{"compound": "AlSbI5", "space_group": "C2/m, No. 12", "method": "r²SCAN+D4", "highest ¹²¹Sb NQR frequency [MHz]": 149.0}